We ran r2SCAN+rVV10 on BaSrHf2O6 in Fm-3m (remark: doubtful) and found that its hole effective mass (harmonic mean over directions) is 1.278 m_e.